Simulation summary

- Al3PAs2 in I-4m2: SevenNet-0+D3(BJ) (machine-learned potential) E_form -0.5 eV/atom
- rhombohedral titanium hafnium vanadium nitride (Ti2HfVN4) in R3m, (0001) plane strained biaxially by +1.5%: r²SCAN volume 10 Å3/atom